Simulation summary

| Formula | Symmetry | lab value | Theory | Remark | Formation energy from the elements [eV atom⁻¹] |
|---|---|---|---|---|---|
| Pt2CdGa | P4/mmm, tetragonal | - | hybrid DFT (HSE06) | doubtful: it includes the strain energy of another functional's geometry | -0.64 |
| ZrAuLi2 | Pmm2, orthorhombic | - | PET-MAD-S 1.6 (machine-learned potential) | doubtful: it relaxed to a cell whose proportions differ from the given one's by over 8% | -0.21 |
| VS2 | P63mc, hexagonal | - | DFT-LDA | doubtful: it includes the strain energy of another functional's geometry | -1.01 |
| TlCdRhCl6 | P312, trigonal | - | DFT (PBEsol) | - | -0.92 |
| KHSe | I4mm | KHSe (R-3m): formation enthalpy -35.9 kcal/mol (298 K) | rev-vdW-DF2 | - | -0.66 |
| ZrWB4 | Immm | - | DFT (PBEsol) | - | -0.63 |
| VGaRu2 | P4/mmm, tetragonal | - | DFT (PBEsol) | - | -0.39 |
| MoCu | Pmma | - | hybrid DFT (HSE06) | - | 0.35 |